Computed values

bare Pt(111) vs. a-HfO<sub>2</sub> (6.7 OH/nm²), initial uptake of tetrakis(dimethylamido)hafnium after the inhibitor butanethiol (100 Pa; a full layer wherever it stays), precursor pressure of 10 Pa; transition-state theory on rev-vdW-DF2//r²SCAN+rVV10 (no better than guessing on published processes) (remark: this method missed its lab check on sticking probabilities; first steps on ideal surfaces, not a film's selectivity; one patch of a glass that a learned potential made; the limits are for a further step that takes 1 s or no time; this approach missed its lab check on selectivity; uptake on HfO2 may be too low; uptake on Pt(111) is rough); lower limit of log10 of the uptake-rate ratio Pt(111)/HfO<sub>2</sub> at 150 °C -35.0; lower limit of log10 of the uptake-rate ratio Pt(111)/HfO<sub>2</sub> at 250 °C -30.0; upper limit of log10(R_Pt(111)/R_HfO<sub>2</sub>) for uptake at 150 °C -25.7; upper limit of log10(R_Pt(111)/R_HfO<sub>2</sub>) for uptake at 250 °C -20.6